DFT results

crystal & system & theory & remark & result \\
\hline
bare monoclinic HfO2(001) & N atom (bonded to N, and to Hf of the surface) of intact adsorbed N2, coverage 0.95 per nm² & r2SCAN+rVV10 & the surface is metastable, as it has a lower form & bond length d(N-N) 1.09 Å; adsorbate–surface N–Hf bond length 2.53 Å; height relative to the topmost heavy atom of the surface before adsorption 1.3 Å \\
bare β-Si3N4(0001) & N atom (bonded to N, and to Si of the surface) of intact adsorbed N2, coverage 0.67 per nm² & r2SCAN+rVV10 & the surface is metastable, as it has a lower form & bond length d(N-N) 1.09 Å; adsorbate–surface N–Si bond length 2.00 Å; height relative to the topmost heavy atom of the surface before adsorption 1.2 Å \\